Computed values

Calculations on Al2SbBi (space group P-4m2) with r²SCAN yield an incompressibility of 50 GPa. With revTPSS, we obtain for NiAgB2F8 (space group P-3m1) (remark: doubtful: the average over energy may be far from the value at the Fermi level itself, and can even change the other way) an electronic DOS in a window of about ±0.4 eV centered on the Fermi energy of 0.297 states/eV per atom. With PET-OMat-S (machine-learned potential), we obtain for Mg2NbN3 (space group Cmce) a formation enthalpy of -0.73 eV per atom. With r²SCAN+rVV10, we obtain for CsCl-type PdAl an electronic DOS in a window of about ±0.2 eV centered on the Fermi energy of 0.298 states/eV per atom and a Fermi velocity averaged over the Fermi surface of 11.02 10⁵ m/s. Calculations on W2CoAl3 (space group R-3m) (biaxially strained by -1.5% in the (0001) plane) with r²SCAN yield an ε_⊥ (normal to the (0001) plane) of 0.757 %. With r²SCAN, we obtain for Cu4ZnCdSn2S8 (space group C2) (+2% biaxial strain in the (001) plane) an average volume per atom of 21.0 Å³/atom. Calculations on rock salt tin(II) telluride (uniaxially strained by +1.5% along [111]) with r²SCAN yield a reflectance at 589 nm of 72.22 %, a refractive index at a wavelength of 589 nm of 2.975, an extinction coefficient k at 589 nm of 5.200, a refractive index at a wavelength of 193 nm of 1.550 and an extinction coefficient k at 193 nm of 1.662. As measured, unstrained SnTe (rock salt, Fm-3m) has a refractive index of 6.5 (300 K). With PET-OMat-S (machine-learned potential), we obtain for TiTaIrNi5 (space group Pmm2) (-1.5% biaxial strain in the (010) plane, other dimensions held) an E_strained − E_unstrained of 9.115 meV/atom and an average in-plane stress (tensile positive) of -8.107 GPa.